First-principles data

titanium molybdenum boride Ti3MoB4 (R-3m)
functional: PET-OMat-S (machine-learned potential)
shear modulus (VRH average): 88.91 GPa
Hill Young's modulus E_H: 230.9 GPa
elastic stiffness coefficient c11: 313.9 GPa
elastic stiffness coefficient c12: 108.9 GPa
elastic stiffness coefficient c13: 151.8 GPa
elastic stiffness coefficient c33: 265.9 GPa

iron cobalt silicide FeCoSi (P6_3/mmc)
functional: PET-OMat-S (machine-learned potential)
shear modulus (VRH average): 56.16 GPa
Hill Young's modulus E_H: 152.4 GPa
elastic stiffness coefficient c11: 298.2 GPa
elastic stiffness coefficient c12: 154.8 GPa
elastic stiffness coefficient c13: 100.1 GPa
elastic stiffness coefficient c33: 295.5 GPa

strontium lead tin telluride SrPb2SnTe4 (P4/mmm)
functional: PET-OMat-S (machine-learned potential)
shear modulus (VRH average): 19.04 GPa
Hill Young's modulus E_H: 48.69 GPa
elastic stiffness coefficient c11: 61.70 GPa
elastic stiffness coefficient c12: 38.16 GPa
elastic stiffness coefficient c13: 9.99 GPa
elastic stiffness coefficient c33: 90.04 GPa

NbCr4Mo2 intermetallic (R-3m)
functional: MACE-MPA-0 (machine-learned potential)
shear modulus (VRH average): 85.33 GPa
Hill Young's modulus E_H: 231.0 GPa
elastic stiffness coefficient c11: 365.8 GPa
elastic stiffness coefficient c12: 199.3 GPa
elastic stiffness coefficient c13: 221.5 GPa
elastic stiffness coefficient c33: 347.7 GPa

ordered In0.75Ga0.25As0.75Sb0.25 (Amm2), using the In3GaP3Sb cell parameters
functional: MACE-MPA-0 (machine-learned potential)
shear modulus (VRH average): 20.18 GPa
Hill Young's modulus E_H: 55.43 GPa
Poisson's ratio from the Hill-averaged bulk and shear moduli: 0.373
isotropic aggregate V_P: 4.147 km/s
S-wave velocity of the polycrystalline material: 1.866 km/s
Debye temperature derived from elastic moduli: 208.3 K

magnesium tin cadmium telluride Mg2SnCdTe4 (C2/m)
functional: GGA-PBEsol
shear modulus (VRH average): 26.76 GPa
Hill Young's modulus E_H: 68.28 GPa
Poisson's ratio from the Hill-averaged bulk and shear moduli: 0.276
isotropic aggregate V_P: 3.807 km/s
S-wave velocity of the polycrystalline material: 2.118 km/s
Debye temperature derived from elastic moduli: 232.7 K

magnesium nickel silicide MgNi2Si2 (Cmcm)
functional: MACE-MPA-0 (machine-learned potential)
shear modulus (VRH average): 28.26 GPa
Hill Young's modulus E_H: 78.40 GPa
Poisson's ratio from the Hill-averaged bulk and shear moduli: 0.387
isotropic aggregate V_P: 5.782 km/s
S-wave velocity of the polycrystalline material: 2.481 km/s
Debye temperature derived from elastic moduli: 343.8 K

europium gold gallium germanide Eu2Au4GaGe3 (P-4m2)
functional: MACE-MPA-0 (machine-learned potential)
shear modulus (VRH average): 20.95 GPa
Hill Young's modulus E_H: 57.64 GPa
elastic stiffness coefficient c11: 107.3 GPa
elastic stiffness coefficient c12: 49.67 GPa
elastic stiffness coefficient c13: 69.90 GPa
elastic stiffness coefficient c33: 106.7 GPa